Simulation summary

When Fe5Co3PtNi (P4mm) is calculated with DFT-PBEsol, the polycrystalline transverse sound velocity is 2.762 km s⁻¹ and the Debye temperature from elastic constants is 409.3 K.
We ran MACE-MPA-0 (machine-learned potential) on V3IrRh (Cmmm) and found that its polycrystalline transverse sound velocity is 2.467 km s⁻¹ and its Debye temperature from elastic constants is 345.7 K.
When HfH2Se2 (C2/m) is calculated with DFT-PBEsol (remark: doubtful: it relaxed to a cell whose proportions differ from the given one's by over 8%), the polycrystalline transverse sound velocity is 1.323 km s⁻¹ and the Debye temperature from elastic constants is 154.6 K.
We ran SevenNet-l3i5 (machine-learned potential) on Ti3VN4 (Pm-3m) and found that its polycrystalline transverse sound velocity is 4.569 km s⁻¹ and its Debye temperature from elastic constants is 719.8 K.